First-principles data

C54 TiSi2 (Fddd), (001) surface, 10.6 Å film / DFT (PBE) / work function Φ 3.71 eV [experiment: TiSi2 (Fddd): work function = 3.95 eV]
hexagonal AgRu (P-6m2), (11-20) surface, film 5.4 angstroms in thickness / DFT (PBE) / work function Φ 4.52 eV
GeYSbTe4, As substituting for Te (next to 3 Ge and 3 Sb) in a sheet, 1 in 16 / DFT (PBE) (remark: doubtful) / work function Φ 5.92 eV
orthorhombic CrCoCu (Imm2), (100) surface, film 5.0 angstroms in thickness / DFT (PBEsol) (remark: doubtful) / work function Φ 4.78 eV
D019 Ti3Ga (P6_3/mmc), (0001) surface, film 11.5 angstroms in thickness / DFT (LDA) / work function Φ 4.23 eV
PdNiB (Pmn21), (100) surface, 4.6 Å film / DFT (LDA) / work function Φ 5.15 eV
cubic Li2AgAl (F-43m), (110) surface, film 8.8 angstroms in thickness / DFT (PBE) / work function Φ 3.90 eV
1T-PtSSe, 2D form, 4 monolayers / PBE+D3(BJ) (remark: doubtful) / work function Φ 5.62 eV
marcasite-type iron diselenide (Pnnm), (100) surface, film 11.7 angstroms in thickness / PW91 (remark: doubtful) / work function Φ 4.94 eV
monoclinic OsRuAs4 (P2/m), (110) surface, film 8.0 angstroms in thickness / hybrid DFT (HSE06) / work function Φ 5.11 eV
ordered MoSSe0.5Te0.5, Fe-on-Mo substitution (next to 3 S, 2 Se and 1 Te) in a sheet, dopant: Fe, 25% / DFT (PBEsol) (remark: doubtful) / work function Φ 4.25 eV
cubic In (indium) (Fm-3m), (110) surface, film 9.8 angstroms in thickness / DFT (LDA) / work function Φ 4.09 eV [experiment: In (I4/mmm): work function = 4.09 eV (polycrystal, photoelectric effect)]